the reaction MoH2(cyclo[CCHCHCHCH])(Cp)* → MoH2(Cp)* + cyclo[CCHCHCHCH]* on Si-terminated hexagonal MoSi2(10-11) by harmonic transition-state theory on RPBE//rev-vdW-DF2 → log10 of the forward rate constant in s⁻¹ at 200 °C 11.0, log10 of the forward rate constant in s⁻¹ at 300 °C 11.3, log10 of the forward rate constant in s⁻¹ at 400 °C 11.6, log10 of the reverse rate coefficient in s⁻¹ per surface site at 300 °C, for unit coverages of the reacting species 4.9
diamond cubic Si (Fd3̄m, no. 227), Se–O defect pair (Se_Si–Oᵢ), in its lowest form at each charge by HSE06 → (+1/0) charge transition level above the VBM at -1.5% hydrostatic volume change 0.926 eV, (+1/0) charge transition level above the VBM at +1.5% hydrostatic volume change 0.954 eV, (+1/0) transition level above the valence band maximum under -2% biaxial (001) in-plane strain, for the lowest-energy orientation 0.759 eV, (+1/0) transition level above the valence band maximum under +2% biaxial (001) in-plane strain, for the lowest-energy orientation 0.749 eV, thermodynamic transition level (+1/0) relative to the valence band maximum, uniaxial stress along [110] giving -1% strain, energetically preferred orientation 0.872 eV, thermodynamic transition level (+1/0) relative to the valence band maximum, uniaxial stress along [110] giving +1% strain, energetically preferred orientation 0.915 eV